Computed values

## a Si dangling bond (backed by three C) near the interface of nitrided SiO2 on the polar faces of 4H-SiC, 0.7 Å into the 4H-SiC from interface 1, the Si face, (0001), of 4H-SiC against nitrided SiO2, total charge 0, reaction: Si• + HF → Si-F + H
LC-ωPBE results
remark: one path at one site in one model; the products have a lower arrangement; not checked against measurements
energy of the final state with respect to the neutral dangling bond plus free HF: 0.05 eV